Simulation summary

According to MACE-MPA-0 (machine-learned potential), FeNiCdZn [No. 25] has a lowest optical-branch frequency at the BZ center (negative for an imaginary mode) of 81.00 cm^-1.
According to GGA-PBEsol, wurtzite mercury telluride has a bulk modulus B0 of 43 GPa. Measurements on HgTe (zincblende, F-43m) find a bulk modulus of 42.3 GPa.
At the r²SCAN level, ScZnTlC2 [No. 115] (remark: doubtful) shows a N(E) within ~0.2 eV of EF of 0.121 states/eV per atom.
At the GGA-PBE level, ReO3 (rhenium trioxide) [No. 182] ((0001) in-plane biaxial strain of -1.5%) (remark: without LO-TO splitting) shows a highest Γ-point phonon frequency of 896 cm^-1.
At the GGA-PBEsol level, Na6CSe [No. 187] shows a volume of 22.5 A^3/atom.
According to GGA-PBE, Zn4GeSi3As8 [No. 81] has a computed direct band gap of 0.545 eV.
According to GGA-PBEsol, Co2Ni3Si10 [I4/mmm] (remark: without LO-TO splitting) has a highest Γ-point phonon frequency of 429 cm^-1.
At the r²SCAN level, rutile germanium dioxide [No. 136] ((001) in-plane biaxial strain of +0.8%) shows an E_strain of 1.445 meV atom⁻¹ and a direction-averaged in-plane stress σip (positive for tension) of 3.066 GPa.
According to PET-OMat-S (machine-learned potential), Cd2SnS3 [P-3m1] has a lowest optical-branch frequency at the BZ center (negative for an imaginary mode) of 35.57 cm^-1.
According to GGA-PBEsol, CoPt3Si4 [No. 6] ((001) in-plane biaxial strain of +0.5%) has a volume of 14.0 A^3/atom.
According to mBJ, Ca2LaTaO6 [Pmm2] (at 2 GPa) (remark: doubtful) has an electron band mass of 1.82 m0.
At the GGA-PBEsol level, PdNiSi4 [No. 166] (pressurized to 2.5 GPa) shows a unit-cell edge length a of 3.917 Å, a length of lattice vector c of 19.31 Å, a volumetric mass density of 5.388 g cm⁻³, an average distance from each atom to its closest neighbor of 2.352 Å and an average Pd-site bond length (8 nearest neighbors) of 2.452 Å.
At the PET-MAD-S 1.6 (machine-learned potential) level, Rb2Zn3GeAs4 [No. 21] ((001) in-plane biaxial strain of +1%) shows an E_strain of 0.820 meV atom⁻¹ and a direction-averaged in-plane stress σip (positive for tension) of 0.516 GPa.
At the GGA-PBE level, Ga3AlN4 [Cm] (-1% biaxial strain in the (010) plane) shows a distance from Al to its farthest first-shell neighbor of 1.914 Å and an out-of-plane strain normal to (010) of 0.632 %.
According to rev-vdW-DF2, W2Se3Te [P3m1] (at 2 GPa) has a unit-cell edge length a of 3.335 Å, a length of lattice vector c of 13.00 Å, a volumetric mass density of 9.708 g cm⁻³, an average distance from each atom to its closest neighbor of 2.573 Å, a min. Te–1NN distance of 2.712 Å and a distance from Te to its farthest first-shell neighbor of 2.712 Å.
According to RPBE, AgCrSeTe [R3m] (at 4 GPa) has a net spin moment of 0.75 μ_B/atom.
According to GGA-PBE, BaSrTiRuO6 [No. 99] (-2.25% equibiaxial strain in (110), other strain components zero) has a N(E) within ~0.2 eV of EF of 0.368 states/eV per atom and a direction-averaged in-plane stress σip (positive for tension) of -10.01 GPa.
According to rigid-ion Morse (force field), Mg3ZnO4 [No. 123] (-2.4% [001] uniaxial strain) has an E_strain of 4.663 meV atom⁻¹ and a σ (uniaxial, tension positive) of -6.890 GPa.
At the GGA-PBEsol level, IrCu5 [No. 12] shows a volumetric mass density of 11.84 g cm⁻³, an average distance from each atom to its closest neighbor of 2.518 Å, a unit-cell edge length a of 13.24 Å, a lattice parameter b of 2.580 Å, a length of lattice vector c of 4.425 Å and a cell angle beta (conventional cell) of 108.9 deg.
At the GGA-PBE level, a freestanding sheet of ZrSeTe (remark: doubtful: differences from other cells or methods may come from unequal k-meshes, smearings or other settings) shows an average in-plane Young's modulus Y2D of 45.61 N/m.
At the GGA-PBEsol level, ZrSnSe4 [I-4] (+1.5% biaxial strain in the (110) plane) shows a volume of 30.6 A^3/atom.
According to GGA-PBEsol, Ag2S (silver sulfide) [No. 63] (+3% [100] uniaxial strain) has a computed direct band gap of 0.933 eV. In experiments on unstrained Ag2S (α, acanthite, P21/c), the band gap is 0.9 eV (300 K, direct).
According to PET-OMat-S (machine-learned potential), TaMoNi6 [No. 187] (pressurized to 2.5 GPa) has a volume of 11.9 A^3/atom.
According to PW91, a freestanding sheet of GaSe (gallium selenide) (uniaxial strain of +1% parallel to the shortest primitive vector, no Poisson relaxation) has an ionization potential of 5.85 eV.
At the LDA level, GeSi2 [No. 164] ((0001) in-plane biaxial strain of +1%) (remark: without LO-TO splitting) shows a highest Γ-point phonon frequency of 497 cm^-1.
At the GGA-PBE level, 6H-silicon carbide (starting from the P63mc structure) (remark: doubtful: it includes the strain energy of another functional's geometry) shows a ΔEf of -0.27 eV atom⁻¹. As measured, SiC (P63mc) has a formation enthalpy of -65.2 kJ/mol (6H, 298 K).
At the LDA level, Cu2SeTe [No. 187] shows a lowest optical-branch frequency at the BZ center (negative for an imaginary mode) of 96.67 cm^-1.
According to GGA-PBEsol, FeCo3 [Pmm2] (-0.5% biaxial strain in the (001) plane) has a net spin moment of 1.74 μ_B/atom.
According to GGA-PBE, AlAsO4 (aluminum arsenate) [No. 152] (+1.6% [0001] uniaxial strain) has a computed Eg of 3.81 eV.
According to GGA-PBE, TaRuCN [No. 25] (pressurized to 4 GPa) has a N(E) within ~0.2 eV of EF of 0.361 states/eV per atom and a mean Fermi velocity ⟨vF⟩ of 2.719 10⁵ m/s.
According to LDA, CsBa2PCl2 [P-6m2] has an elastic stiffness coefficient c33 of 51.07 GPa, an elastic stiffness coefficient c44 of 15.09 GPa, a ν (Hill average) of 0.304, a longitudinal sound speed in the polycrystalline material of 3.395 km s⁻¹, a vt (polycrystal) of 1.802 km s⁻¹ and an elastic-constant Debye temperature TD of 184.8 K.
According to GGA-PBEsol, InGaSc2N4 [No. 156] has a computed Eg of 1.28 eV.